Crystal; Symmetry; Theory; Result
ordered CaMg₀.₅Hg₁.₅O₃; C2/m, No. 12; GGA-PBEsol; "mean Mg–neighbor distance (6 nearest neighbors) 2.141 Å; mean Ca–neighbor distance (6 nearest neighbors) 2.336 Å"
SrMg3Hf2Zr2Sb8; C2/m; r²SCAN; "mean Mg–neighbor distance (6 nearest neighbors) 3.047 Å; mean Sr–neighbor distance (6 nearest neighbors) 3.128 Å"
ordered Mg₀.₂₅Cd₀.₅Zn₀.₂₅O; Cmmm, No. 65; GGA-PBEsol; mean Mg–neighbor distance (6 nearest neighbors) 2.252 Å
Sr2CaMgCl8; Immm; HSE; mean Mg–neighbor distance (6 nearest neighbors) 2.562 Å